Simulation summary

compound & symmetry & system & theory & calculated Eg (direct) [eV] & experiment \\
\hline
InSe & - & atomically thin sheet & PBEsol & 1.748 & - \\
trigonal ordered CuCl₀.₅I₀.₅ & P3m1 & - & HSE03 & 1.793 & - \\
zinc blende ZnS & F4̄3m & -2.4% uniaxial strain along [110] & GW (G₀W₀@PBE) & 3.052 & unstrained ZnS (β, F-43m): band gap = 3.6 eV (0 K) \\
HfNiSi & F-43m & - & GW (G₀W₀@PBE) & 1.962 & - \\
hexagonal In₂GaAlO₆ & P6̄m2 & +1.5% uniaxial strain along [0001] & HSE06@PBE & 3.699 & - \\
SnBiSbSe₄ & - & atomically thin sheet & HSE03 & 1.067 & - \\
orthorhombic ordered W₀.₅Mo₀.₅Te₂ & Pmma & +1% uniaxial strain along [001] & PBE0@PBE & 1.941 & - \\
tetragonal Na₄BN₂Cl & P4/mmm & - & HSEsol & 2.092 & - \\